## fluorite-type SrCl2, -2.4% (111) biaxial strain
G0W0+BSE results
binding energy Eb of the lowest-energy direct exciton: 0.761 eV
refractive index at 589 nm including excitonic effects: 1.797
experiment: unstrained SrCl2 (Fm-3m): refractive index 1.6

## MgSiO3 in C2/m
G0W0+BSE results
binding energy Eb of the lowest-energy direct exciton: 0.951 eV
E_opt (first bright exciton): 7.149 eV
refractive index at 589 nm including excitonic effects: 1.655
experiment: MgSiO3 (clinoenstatite, P21/c): refractive index 1.66 (at 589 nm)

## rubidium zinc chloride (Rb2ZnCl4) in I4/mmm, same cell size and shape as Rb2CdCl4
HSE06+BSE results
binding energy Eb of the lowest-energy direct exciton: 0.982 eV
E_opt (first bright exciton): 4.065 eV
refractive index at 589 nm including excitonic effects: 1.809

## r-BN, uniaxially strained by +2% along [11-20], zero transverse strain
HSE06+BSE results
binding energy Eb of the lowest-energy direct exciton: 0.832 eV
E_opt (first bright exciton): 5.090 eV
refractive index at 589 nm including excitonic effects: 2.223
experiment: unstrained BN (hexagonal, P63/mmc): exciton binding energy 150 meV, or 0.15 eV (approximate); unstrained BN (zincblende, F-43m): refractive index 2.1

## GaSbO4 in F-43m
HSE06+BSE results
binding energy Eb of the lowest-energy direct exciton: 1.378 eV

## actinium gallium fluoride (AcGaF6) in R-3m, at 8 GPa
HSE06+BSE results
binding energy Eb of the lowest-energy direct exciton: 1.220 eV
refractive index at 589 nm including excitonic effects: 1.648

## MgB2SeS3 in Cm, +1.5% (100) biaxial strain
HSE06+BSE results
binding energy Eb of the lowest-energy direct exciton: 0.266 eV
refractive index at 589 nm including excitonic effects: 2.455

## francium calcium chloride (Fr2CaCl4) in I4/mmm
HSE06+BSE results
binding energy Eb of the lowest-energy direct exciton: 0.881 eV
E_opt (first bright exciton): 5.284 eV
refractive index at 589 nm including excitonic effects: 1.781

## α-quartz SiO2, uniaxial strain ε = +1.5% along [0001]
HSE06+BSE results
binding energy Eb of the lowest-energy direct exciton: 1.159 eV
refractive index at 589 nm including excitonic effects: 1.597
experiment: unstrained SiO2 (quartz, P3121): refractive index 1.55 (average index); unstrained SiO2 (α-quartz, P3121): exciton binding energy 0.6 eV (single crystal, approximate, absorption edge minus first exciton peak)

## KNaF2 in R-3m
HSE06+BSE results
binding energy Eb of the lowest-energy direct exciton: 2.262 eV
E_opt (first bright exciton): 3.360 eV
refractive index at 589 nm including excitonic effects: 1.459

## HfZr3O8 in I-42m
HSE06+BSE results
binding energy Eb of the lowest-energy direct exciton: 0.344 eV
E_opt (first bright exciton): 5.563 eV
refractive index at 589 nm including excitonic effects: 2.266

## KCaCO3F in P-6m2
G0W0+BSE results
binding energy Eb of the lowest-energy direct exciton: 2.155 eV
refractive index at 589 nm including excitonic effects: 1.585

## scheelite-type YVO4, uniaxial strain ε = -1% along [001]
HSE06+BSE results
binding energy Eb of the lowest-energy direct exciton: 1.006 eV
E_opt (first bright exciton): 3.729 eV
refractive index at 589 nm including excitonic effects: 2.274
experiment: unstrained YVO4 (zircon type, I41/amd): refractive index 1.98 (at 589 nm, synthetic)

## AlBN2 in Pmn2_1
HSE06+BSE results
binding energy Eb of the lowest-energy direct exciton: 0.342 eV
refractive index at 589 nm including excitonic effects: 2.199

## AgBC4N4 in P-43m, uniaxial strain ε = +1.5% along [111]
HSE06+BSE results
binding energy Eb of the lowest-energy direct exciton: 1.869 eV
E_opt (first bright exciton): 4.293 eV
refractive index at 589 nm including excitonic effects: 1.678

## silver zirconium fluoride (Ag3ZrF7) in Cm
HSE06+BSE results
binding energy Eb of the lowest-energy direct exciton: 1.400 eV
E_opt (first bright exciton): 2.811 eV